DFT results

1. Sr3Y2P4 [C2/c]: DFT-r2SCAN mass density 3.37 g cm⁻³, energy above the convex hull of competing phases 136 meV atom⁻¹, crystal binding energy relative to isolated atoms 4.41 eV per atom
2. Th4Ir7Cu [R-3m], (01-12) surface: DFT-r2SCAN surface energy 1.80 J/m²
3. barium iridium telluride BaIrTe₃ [P2₁/c, no. 14]: DFT-r2SCAN mass density 7.03 g cm⁻³, energy above the convex hull of competing phases 132 meV atom⁻¹, crystal binding energy relative to isolated atoms 4.12 eV per atom, total density of states (TDOS) at EF 0.55 per eV per atom
4. Mg₄BAsSe₄ [P4/mmm, no. 123]: r2SCAN+rVV10 formation energy -1.07 eV per atom
5. bismuth titanium oxide BiTi₂O₅ [C2/m, no. 12]: r2SCAN+U+rVV10 mass density 5.75 g cm⁻³, energy above the convex hull of competing phases 88 meV atom⁻¹
6. KBa₅Hf₄RuTcO₁₈ [P2/m, no. 10]: DFT-HSE06 calculated bandgap 1.14 eV
7. zinc beryllium telluride ZnBeTe₂ [Cmmm, no. 65]: r2SCAN+rVV10 net magnetic moment μ 0.00 μB/atom
8. Cr2Se2IBr [P3m1]: r2SCAN+rVV10 shear elastic modulus 19 GPa, modulus of elasticity in tension 46 GPa
9. cesium silver fluoride CsAgF₆ [P4₂/mcm, no. 132]: DFT-r2SCAN net magnetic moment μ 0.00 μB/atom
10. KSrMnRuO6 [F-43m]: DFT-r2SCAN highest magnetic moment on any atom 2.35 Bohr magnetons, spontaneous magnetization 0.01 T, FM stabilisation energy against the most favourable competing order -202 meV per magnetic atom
11. ruthenium copper silicide Ru₂Cu₄Si [Cm, no. 8]: DFT-r2SCAN volume per atom 12.1 A^3/atom
12. palladium hafnium oxide Pd₂HfO₆ [P3̄m1, no. 164]: DFT-r2SCAN net magnetic moment μ 0.00 μB/atom
13. NiFeHTeO₆ [P2₁, no. 4]: r2SCANh calculated bandgap 2.19 eV
14. CsRb₂TlAt₄ [R3̄m, no. 166]: r2SCAN+rVV10 volume per atom 51.8 A^3/atom
15. NdPd3H4 [P4mm]: r2SCAN+rVV10 volume per atom 11.3 A^3/atom
16. tantalum molybdenum carbide Ta₂Mo₂C₃ [R3̄m, no. 166]: DFT-r2SCAN total density of states (TDOS) at EF 0.30 per eV per atom